First-principles data

Task: estimate the r2SCAN+rVV10 result for the polar Pca2₁ phase of HfO₂ with 25 cat.% Zr (stress-free cell, one SQS of composition Hf₂₄Zr₈O₆₄, uniform +P to -P reversal, polar ↔ spacer layers).
Answer: anion switching displacement relative to the cations (mean) 0.573 Å and effective charge per anion over the polarisation reversal path -1.95 e

Q: What does ωB97X-D3(BJ) give for the product complex of the gas-phase reaction Hf(CH3)2Cp2 + SiF(OSiH3)3 → Hf(CH3)Cp2F + Si(CH3)(OSiH3)3 (singlet; second reactant: a molecular model of a fluoride; surface modeled: silica)?
A: The Hf–C distance (bond broken in the reaction) is 4.51 Å, the MBO(Hf–C) for the bond broken during the reaction is 0.00, the Si–F distance (bond broken in the reaction) is 3.04 Å, the MBO(Si–F) for the bond broken during the reaction is 0.00, the Hf-F bond distance (bond that forms during the reaction) is 1.96 Å and the MBO of the Hf–F bond that forms in the reaction is 0.80.

Q: What does LDA on r2SCAN+rVV10 geometries give for a freestanding HfO₂ membrane with (100) faces and 6 cation layers, derived from the polar oIII polymorph (Pca2_1) (polar axis ∥ c, uncapped, 1×2 cell, Hf-site Y doping in the first subsurface cation plane, 2 Y and 1 O vacancy per 51 Å²) (remark: the same calculation in r2SCAN+rVV10 missed its lab check; the doped film is only metastable with the dopants in the middle)?
A: The E_seg (vs. film center, negative = favorable) is -0.221 eV per Y.

Q: What does scalar-relativistic LDA give for an isolated pair of neutral Ar and Ag atoms (lowest electronic state found, head-on collision, by centre-of-mass energy) (remark: not checked against measurements)?
A: The r_min(E = 1000 eV) is 0.576 Å and the r_min(E = 3000 eV) is 0.3918 Å.

Task: estimate the r2SCAN+rVV10 result for a surface Mo atom (bonded to 10 Mo, and to 3 C of the adsorbate; 0.2 Å above the adsorbate-free surface's top heavy atom) beside intact adsorbed hexafluorobutadiene on bare Mo(110) (coverage 0.89 per nm²) (remark: at best metastable, as a reacted form is lower).
Answer: d_min(Mo–Mo) 2.73 Å, Mo-Mo bond length (max) 3.20 Å, shortest Mo(surface)–C(adsorbate) bond length 2.16 Å and Mo-C bond length to adsorbate (max) 2.33 Å

Task: estimate the HSE06 on r2SCAN+rVV10 geometries result for antipolar orthorhombic (Pbca) HfO2 with Sc on 6.25% of the cation sites and compensating vacancies on 1.56% of the O sites (clamped to the polar phase's (001) plane at -3% biaxial strain, in its own lowest orientation, one quasi-random Hf30Sc2O63 cell) (remark: not checked against measurements).
Answer: highest occupied energy level vs. that of the ferroelectric Pca2_1 film, aligned on the anions -0.25 eV and ΔE_C relative to the polar Pca21 film (aligned at the anions) -0.09 eV

Task: estimate the RPBE result for Si-site Al at the coincidence heterointerface of CoSi₂(111) (Si termination) with Si₃N₄(0001) (β phase) (areal solute density 1/0.49 nm⁻², commensurate 4:1 surface cells, θ = 0°, ε(Si₃N₄) = -1.2%, -1.2%) (remark: not checked against measurements; an idealized interface, with no sites tried inside the Si3N4).
Answer: energy change on moving the solute from a substitutional site in bulk CoSi₂ to the most stable segregation site -0.24 eV

Task: estimate the scalar-relativistic ωB97M-V result for an isolated pair of neutral N and Al atoms (lowest electronic state found, relative to the separate atoms) (remark: not checked against measurements).
Answer: interatomic potential at 1.3 Å 2.489 eV, interatomic potential at 1.4 Å 0.141 eV and interatomic potential at 1.5 Å -1.261 eV